{"formula": "Pt5InP", "sg": "P4/mmm", "xc": "WC", "DOS within ~0.2 eV of EF [states/eV per atom]": 0.184}
{"formula": "AuSn₂In", "sg": "No. 139", "xc": "HSE06 hybrid DFT", "DOS within ~0.2 eV of EF [states/eV per atom]": 0.345}
{"formula": "Hf₂FeCu", "sg": "No. 225", "xc": "HLE17", "DOS within ~0.2 eV of EF [states/eV per atom]": 0.700, "Fermi velocity averaged over the Fermi surface [10⁵ m/s]": 3.876, "degree of spin polarisation around EF [%]": -5.63, "largest single-site spin moment (m_max) [μB]": 2.004}
{"formula": "ZrAl₂Si₂", "sg": "No. 164", "xc": "vdW-DF-cx", "DOS within ~0.2 eV of EF [states/eV per atom]": 0.270}
{"formula": "B1 InP", "xc": "DFT-LDA", "DOS within ~0.2 eV of EF [states/eV per atom]": 0.514, "Fermi velocity averaged over the Fermi surface [10⁵ m/s]": 7.844}
{"formula": "V₃Ru", "sg": "No. 225", "xc": "M11-L", "DOS within ~0.2 eV of EF [states/eV per atom]": 0.615, "Fermi velocity averaged over the Fermi surface [10⁵ m/s]": 4.182}
{"formula": "AlZrSiN", "sg": "No. 186", "case": "lattice fixed to that of AlTiSiN", "xc": "r2SCAN meta-GGA", "remark": "doubtful: the average over energy may be far from the value at the Fermi level itself, and can even change the other way", "DOS within ~0.2 eV of EF [states/eV per atom]": 0.503}
{"formula": "Ru₂NiAl₃", "sg": "No. 164", "case": "at 2.5 GPa", "xc": "WC+SOC", "DOS within ~0.2 eV of EF [states/eV per atom]": 0.231}
{"formula": "La₂PtCu", "sg": "No. 38", "xc": "DFT-LDA", "DOS within ~0.2 eV of EF [states/eV per atom]": 0.973, "Fermi velocity averaged over the Fermi surface [10⁵ m/s]": 3.574}
{"formula": "TiNb₂Si₂C₅", "sg": "No. 156", "case": "lattice fixed to that of ZrNb₂Si₂C₅", "xc": "DFT (PBEsol)", "DOS within ~0.2 eV of EF [states/eV per atom]": 0.388}
{"formula": "Nb₂Ag", "sg": "No. 140", "xc": "BEEF-vdW", "remark": "doubtful: the average over energy may be far from the value at the Fermi level itself, and can even change the other way", "DOS within ~0.2 eV of EF [states/eV per atom]": 1.305}
{"formula": "Ta₃In", "sg": "No. 123", "case": "+2.4% isotropic strain within the (100) plane", "xc": "mBEEF", "DOS within ~0.2 eV of EF [states/eV per atom]": 0.542, "Fermi velocity averaged over the Fermi surface [10⁵ m/s]": 3.569, "E_strained − E_unstrained [meV atom⁻¹]": 14.23, "mean in-plane normal stress in the tension-positive convention [GPa]": 5.255}
{"formula": "VWAgPt", "sg": "Pmmm", "xc": "revTPSS", "DOS within ~0.2 eV of EF [states/eV per atom]": 0.997, "Fermi velocity averaged over the Fermi surface [10⁵ m/s]": 3.328}
{"formula": "TiPtGe", "sg": "No. 187", "xc": "r²SCAN+rVV10", "DOS within ~0.2 eV of EF [states/eV per atom]": 0.390}
{"formula": "Au₂CdSnTe₄", "sg": "No. 121", "xc": "OFR2", "DOS within ~0.2 eV of EF [states/eV per atom]": 0.094}
{"formula": "RhCo₂Al₄", "sg": "No. 166", "xc": "HSE06 hybrid DFT", "DOS within ~0.2 eV of EF [states/eV per atom]": 0.478}
{"formula": "CdY₃N", "sg": "No. 221", "xc": "DFT (PBEsol)", "DOS within ~0.2 eV of EF [states/eV per atom]": 0.819, "modulus of rigidity (Hill average) [GPa]": 62.85, "Hill-averaged Young's modulus [GPa]": 152.4, "elastic constant C11 [GPa]": 175.7, "elastic constant C12 [GPa]": 44.48, "elastic constant C44 [GPa]": 61.07}
{"formula": "Hf₂In₂N", "sg": "No. 166", "case": "at 8 GPa", "xc": "MS-B86bl", "DOS within ~0.2 eV of EF [states/eV per atom]": 0.357}
{"formula": "Zr₃V₃N₄", "sg": "No. 155", "xc": "r²SCAN+SOC", "DOS within ~0.2 eV of EF [states/eV per atom]": 0.582}
{"formula": "ZrV2C", "sg": "Cmcm", "xc": "optB88-vdW", "DOS within ~0.2 eV of EF [states/eV per atom]": 0.801}
{"formula": "AgYZn₄", "sg": "No. 191", "xc": "optPBE-vdW", "DOS within ~0.2 eV of EF [states/eV per atom]": 0.463}
{"formula": "BaGaSiF", "sg": "No. 129", "case": "lattice fixed to that of BaAlSiF", "xc": "HSE06 hybrid DFT", "remark": "doubtful", "DOS within ~0.2 eV of EF [states/eV per atom]": 0.081}
{"formula": "ZrTiGe", "sg": "No. 139", "xc": "r2SCAN meta-GGA", "DOS within ~0.2 eV of EF [states/eV per atom]": 0.941, "direction-averaged Drude plasma frequency [eV]": 3.771, "Drude ħω_p (ab-plane component) [eV]": 3.970, "Drude plasma energy ħω_p along the c axis [eV]": 3.338, "(ρλ)_avg over directions [10⁻¹⁶ Ω m²]": 11.89, "ρλ perpendicular to the c-axis [10⁻¹⁶ Ω m²]": 10.79}
{"formula": "Co₂RuAl₃", "sg": "No. 123", "xc": "r²SCAN+rVV10", "DOS within ~0.2 eV of EF [states/eV per atom]": 0.353}